| crystal | space group | method | mean interband ε2 from 800 to 2500 nm |
|---|---|---|---|
| HfRh3Ga2 | P-3m1 | r²SCAN | 20 |
| Fe2GaZn | P4/mmm | r²SCAN | 25 |